Q: What does HSEsol give for CaCu2O4 (space group I41/a)?
A: The computed band-gap energy is 2.36 eV.

Task: estimate the DFT-r2SCAN result for IrSbS (space group Pca2₁, orthorhombic).
Answer: formation energy per atom -0.58 eV/atom